rhombohedral Zn₂SSe in R3m, (112̄0) surface, 5.8 Å thick; PBE+D3(BJ); valence band maximum below the vacuum level 5.81 eV
hexagonal Ga₂SeS in P6₃mc, two-dimensional crystal, 2-layer-thick film; PBE+D3 (remark: doubtful); valence band maximum below the vacuum level 5.19 eV
alpha-quartz SiO2 in P3121, (0001) surface, 7.3 Å film; PBEsol; valence band maximum below the vacuum level 8.50 eV; vs measured: SiO2 (amorphous): ionisation energy = 9.4 eV
monoclinic Cd₄SeTe₃ in Cm, (010) surface, 6.9 Å thick; PBEsol; valence band maximum below the vacuum level 5.57 eV
trigonal GaAlAsSb in P3m1, (112̄0) surface, 6.3 Å thick; PBE; valence band maximum below the vacuum level 5.03 eV
AlH3 in Pnnm, (010) surface, 7.3 Å film; PBE (remark: doubtful: the cells may differ in a second way, such as a distortion that only some of them made, so their differences needn't come from the stated change); valence band maximum below the vacuum level 7.06 eV
tetragonal chromium tantalate in I4₁md, (110) surface, 7.0 Å thick; PBEsol; valence band maximum below the vacuum level 6.02 eV
rhombohedral SnSb₂Te₄ in R3̄m, two-dimensional crystal, number of layers: 1; PBEsol; valence band maximum below the vacuum level 4.91 eV
β-Ga2O3 in C2/m, (100) surface, 6.1 Å film; PW91; valence band maximum below the vacuum level 7.10 eV
orthorhombic TiSnS₄ in Imma, (110) surface, 10.0 Å thick; LDA; valence band maximum below the vacuum level 6.23 eV
cubic SrTe₂ in Pa3̄, (001) surface, 7.9 Å thick; HSE06@PBE; valence band maximum below the vacuum level 5.64 eV
rutile germania in P4₂/mnm, (100) surface, 8.9 Å thick; PBEsol; valence band maximum below the vacuum level 8.41 eV
tetragonal GaAlP₂ in P4̄m2, (100) surface, 5.8 Å thick; PBEsol+D3; valence band maximum below the vacuum level 5.61 eV
hexagonal Mg₄SSe₃ in P6̄m2, (112̄0) surface, 11.1 Å thick; revTPSS; valence band maximum below the vacuum level 5.40 eV
InSe in R3m, sheet, 1 layer; LDA; valence band maximum below the vacuum level 6.13 eV
boron phosphide, film with its surfaces parallel to the (110) planes, approx. thickness 10 Å, N instead of the outermost P; PBE; valence band maximum below the vacuum level 4.92 eV
Rb2KCrF6 in Fm-3m, (110) surface, 12.7 Å film; PW91; valence band maximum below the vacuum level 4.04 eV
Ge2SeTe in Pmc21, sheet, 2 layers; HSE06@PBE (remark: doubtful: the cells may differ in a second way, such as a distortion that only some of them made, so their differences needn't come from the stated change); valence band maximum below the vacuum level 4.24 eV
RbCuTe in P4/nmm, (100) surface, 4.7 Å film; PBE; valence band maximum below the vacuum level 2.35 eV
3C-SiC in F-43m, (110) surface, 6.2 Å film, hydrogen-capped; HSE06@PBE; valence band maximum below the vacuum level 5.77 eV
zinc-blende magnesium selenide, (110) surface, 12.6 Å thick; PBEsol; valence band maximum below the vacuum level 6.31 eV
monoclinic Pb₂Bi₂Te₅ in Cm, (010) surface, 6.3 Å thick; PBE; valence band maximum below the vacuum level 4.19 eV
trigonal PbZnSSe in P3m1, (112̄0) surface, 3.9 Å thick; HSE06 (remark: doubtful: the cells may differ in a second way, such as a distortion that only some of them made, so their differences needn't come from the stated change); valence band maximum below the vacuum level 5.68 eV
beta-potassium bismuth sulfide, (112̄0) surface, 12.3 Å thick; PBEsol; valence band maximum below the vacuum level 4.46 eV
monoclinic Na₂CuF₄ in P2₁/c, (010) surface, 4.6 Å thick; PBEsol; valence band maximum below the vacuum level 5.52 eV
rock-salt CsF in Fm-3m, (110) surface, 12.8 Å film; HSE06; valence band maximum below the vacuum level 6.52 eV
Al2NP in P3m1, (11-20) surface, 6.9 Å film; LDA; valence band maximum below the vacuum level 5.42 eV
PtS2 in P-3m1, sheet, 3 layers; r2SCAN; valence band maximum below the vacuum level 5.61 eV
tetragonal Ge₂CO₂ in I4̄m2, two-dimensional crystal, 3-layer-thick film; HSE06@PBE; valence band maximum below the vacuum level 8.46 eV
1T-hafnium disulphide, two-dimensional crystal, 5-layer-thick film; LDA; valence band maximum below the vacuum level 6.40 eV
rock-salt CsCl in Fm-3m, (001) surface, 3.5 Å film; HSE06@PBE; valence band maximum below the vacuum level 6.66 eV; vs measured: CsCl (Pm-3m): ionisation energy = 7.71 eV (photoelectric threshold)
CuTe₂Br, two-dimensional crystal; PBE+D3; valence band maximum below the vacuum level 5.09 eV